Calculated properties

1. Fe₈MnO₁₆Zn₃ (P4̄m2): r2SCAN+U rms displacement of O along c at 298 K 0.071 Å, rms displacement of O perpendicular to c at 298 K 0.071 Å
2. wurtzite-stannite Cu₂HgS₄Si: DFT-r2SCAN Cu a-axis RMS displacement at 298 K 0.126 Å, b-axis RMS displacement of Cu at 298 K 0.131 Å, rms displacement of Cu along c at 298 K 0.120 Å, Hg a-axis RMS displacement at 298 K 0.149 Å, b-axis RMS displacement of Hg at 298 K 0.145 Å, rms displacement of Hg along c at 298 K 0.125 Å
3. AsLaTe (Pnma): r2SCAN+rVV10 Te a-axis RMS displacement at 298 K 0.092 Å, b-axis RMS displacement of Te at 298 K 0.085 Å, rms displacement of Te along c at 298 K 0.090 Å
4. Mg₃S₂Se (Immm): DFT-r2SCAN Mg a-axis RMS displacement at 298 K 0.099 Å, b-axis RMS displacement of Mg at 298 K 0.101 Å, rms displacement of Mg along c at 298 K 0.098 Å, Se a-axis RMS displacement at 298 K 0.082 Å, b-axis RMS displacement of Se at 298 K 0.078 Å, rms displacement of Se along c at 298 K 0.082 Å
5. MgZn7O8 (Cm): DFT-r2SCAN O a-axis RMS displacement at 298 K 0.085 Å, b-axis RMS displacement of O at 298 K 0.084 Å, rms displacement of O along c at 298 K 0.084 Å
6. Ag2CdSiTe4 (I-42m): r2SCAN+rVV10 rms displacement of Ag along c at 298 K 0.193 Å, rms displacement of Ag perpendicular to c at 298 K 0.192 Å, rms displacement of Cd along c at 298 K 0.172 Å, rms displacement of Cd perpendicular to c at 298 K 0.155 Å, rms displacement of Si along c at 298 K 0.114 Å, rms displacement of Si perpendicular to c at 298 K 0.115 Å
7. sodium cobalt(II) phosphate (P2₁/c): r2SCAN+U Na a-axis RMS displacement at 298 K 0.132 Å, b-axis RMS displacement of Na at 298 K 0.142 Å, rms displacement of Na along c at 298 K 0.119 Å, Co a-axis RMS displacement at 298 K 0.109 Å, b-axis RMS displacement of Co at 298 K 0.103 Å, rms displacement of Co along c at 298 K 0.096 Å
8. CaCoF₆Mg (P3̄1c): r2SCAN+U rms displacement of F along c at 298 K 0.116 Å, rms displacement of F perpendicular to c at 298 K 0.105 Å
9. Bi₃RbS₅ (Pnma): r2SCAN+rVV10 S a-axis RMS displacement at 298 K 0.129 Å, b-axis RMS displacement of S at 298 K 0.109 Å, rms displacement of S along c at 298 K 0.126 Å
10. NiS₁₄Si₂Y₆ (P3): DFT-r2SCAN rms displacement of S along c at 298 K 0.090 Å, rms displacement of S perpendicular to c at 298 K 0.087 Å
11. Hf6N (P-31m): DFT-r2SCAN rms displacement of Hf along c at 298 K 0.064 Å, rms displacement of Hf perpendicular to c at 298 K 0.064 Å, rms displacement of N along c at 298 K 0.066 Å, rms displacement of N perpendicular to c at 298 K 0.069 Å
12. AgRhS₄Sn (Imma): DFT-r2SCAN Sn a-axis RMS displacement at 298 K 0.093 Å, b-axis RMS displacement of Sn at 298 K 0.083 Å, rms displacement of Sn along c at 298 K 0.081 Å, S a-axis RMS displacement at 298 K 0.082 Å, b-axis RMS displacement of S at 298 K 0.086 Å, rms displacement of S along c at 298 K 0.082 Å